DFT results

We ran optB88-vdW//r²SCAN+rVV10 on the reaction HfCpCl3 → C5H4Cl3Hf* + H* (by C-H scission; HfCpCl3 = trichloro(cyclopentadienyl)hafnium) at a full inhibitor layer of acetic acid (bound by AcOH → C2H3O2* + ½ H2; 7.6 per nm²), less one molecule per cell, on bare Ru(0001) slab (1.57 nm² cell) (remark: not checked against measurements) and found that its transition-state energy (relative to the separated reactants) is 1.29 eV, its activation barrier (from the adsorbed state) is 1.86 eV, its shift of the transition-state energy by the inhibitor (inhibited less uninhibited surface, each at its best site) is 3.02 eV and its reaction energy (from the separated reactants to the adsorbed products) is 1.07 eV.
When the reaction [C2H3O2]* + RuCp2 → C5H5* + [C2H3O2]Ru(C5H5) (RuCp2 = bis(cyclopentadienyl)ruthenium) at a full inhibitor layer of acetic acid (bound by AcOH + OH* → C2H3O2* + H2O; 3.4 per nm²) on amorphous SiO2 film surface with an areal OH density of 4.1/nm² (1.45 nm² cell) is calculated with ωB97M-V//r²SCAN+rVV10 (remark: not checked against measurements; from a constrained structure, not a true saddle; one patch of a glass that a learned potential made; the slab has a lower form), the transition-state energy (relative to the separated reactants) is 3.35 eV and the activation barrier (from the adsorbed state) is 4.10 eV.
We ran HSE06-D3(BJ)//r²SCAN+rVV10 on the reaction [C5HF6O2]* + RuO4 → [C5HF6O2]O2RuO2* at a full inhibitor layer of hexafluoroacetylacetone (enol) (bound by Hhfac + NH2* → C5HO2F6* + NH3; 1.7 per nm²), less one molecule per cell, on a-Si3N4 with 4.3 NH2/nm² and 4.3 NH/nm² (1.16 nm² cell) (remark: not checked against measurements; its edge-sharing tetrahedra may be unusually reactive; one patch of a glass that a learned potential made; the slab has a lower form) and found that its transition-state energy (relative to the separated reactants) is 0.03 eV, its activation barrier (from the adsorbed state) is 0.68 eV and its reaction energy (from the separated reactants to the adsorbed products) is -2.07 eV.
We ran r²SCAN+rVV10 on the reaction O-H* + Mo(MeCp)(CO)2(NO) → O-Mo(CO)2(NO)* + MeCpH (Mo(MeCp)(CO)2(NO) = dicarbonyl(methylcyclopentadienyl)(nitrosyl)molybdenum) at a full inhibitor layer of bis(dimethylamino)dimethylsilane (bound by SiMe2(NMe2)2 + H* → SiC4H12N* + C2H7N; 1.8 per nm²), less one molecule per cell, on amorphous Al2O3 with 7.2 OH per nm² (1.11 nm² cell) (remark: not checked against measurements; one patch of a glass that a learned potential made; the slab has a lower form) and found that its transition-state energy (relative to the separated reactants) is 0.44 eV, its activation barrier (from the adsorbed state) is 1.51 eV, its shift of the transition-state energy by the inhibitor (inhibited less uninhibited surface, each at its best site) is 0.26 eV, its reaction energy (from the separated reactants to the adsorbed products) is 0.14 eV and its reaction energy (from the separated reactants to the separated products) is 0.66 eV.